[PBE+D3(BJ)] α-quartz-type GaAsO4 in P3121 (remark: doubtful: it includes the strain energy of another functional's geometry): energy of formation = -1.4 eV/atom; vs expt.: formation enthalpy -240.6 kcal/mol (298 K)